Computed values

a zb-BN layer (thickness d = 3.3 µm, doping N = 7 × 10¹⁵ cm⁻³) was studied in PBE bands corrected to HSE06 with PBE electron-phonon scattering, in energy-diffusion and device equations, where its reverse bias at breakdown equals 1350 V.

Within PBE bands corrected to HSE06 with PBE electron-phonon scattering, in energy-diffusion and device equations, 20 µm of 3C-C, doped to 2e15 cm⁻³ is found to have a reverse bias at breakdown of 3640 V and a critical electric field strength E$_{cr}$ of 2.45 MV/cm.

Within Quantum ESPRESSO (PBE), a 10-µm-thick 4H-Al$_{3}$GaN$_{4}$ layer with a doping concentration of 2 × 10¹⁵ cm⁻³ is found to have a reverse bias at breakdown of 3530 V, a critical electric field strength E$_{cr}$ of 3.73 MV/cm, a log10 tunnel current at BV of -5.64 A/cm² and an E$_{th}$ for impact ionization by holes of 4.21 eV.

a 10-µm-thick 4H-GaN layer with a doping concentration of 2 × 10¹⁵ cm⁻³ was studied in PBE bands corrected to HSE06 with PBE electron-phonon scattering, in energy-diffusion and device equations, where its reverse bias at breakdown equals 1740 V and its critical electric field strength E$_{cr}$ equals 1.93 MV/cm.

Within VASP (mBJ), AlAs (thickness 1.1 um, dopant conc. 1E+15 cm-3) is found to have a reverse bias at breakdown of 55.0 V and a field at which the hole ionization coefficient β equals 10⁴ cm⁻¹ of 0.589 MV/cm.

Within Quantum ESPRESSO (PBE), a zb-SiC layer (thickness d = 20 µm, doping N = 5 × 10¹⁵ cm⁻³) is found to have a reverse bias at breakdown of 586 V, a critical electric field strength E$_{cr}$ of 1.01 MV/cm, a field giving 10⁴ impact ionizations per electron per centimeter of 1.01 MV/cm and a v$_{drift}$ of electrons at breakdown of 1.54 10⁷ cm/s.